HfZrO4 (Pc), La on Zr's site next to Y on Zr's site, polar orthorhombic phase, Hf and Zr in alternate (001) planes, charge -1, spin 1/2, about C1 symmetry, nucleus: Zr with 7 O at 2.05 to 2.21 Å, 3.11 Å from the atom with the most spin; PBEsol on HSE06 geometries (remark: this charge is never the stable one); quadrupole interaction constant eQV_zz/h for zirconium-91 12.0 MHz; site spin magnetisation (Voronoi-cell integration) -0.006 electrons
baddeleyite (ZrO$_2$), lanthanum-for-zirconium substitution, charge +2, spin 3/2, about C1 symmetry, nucleus: Zr with 7 O at 2.01 to 2.35 Å, 7.51 Å from the atom with the most spin; HSE (remark: a lower, rearranged state exists); quadrupole interaction constant eQV_zz/h for zirconium-91 -43.7 MHz; η$_{EFG}$ 0.16; site spin magnetisation (Voronoi-cell integration) -0.015 electrons; s contribution to the site's PAW-sphere spin magnetisation -0.003 electrons; integrated d spin density inside the atomic PAW sphere -0.012 electrons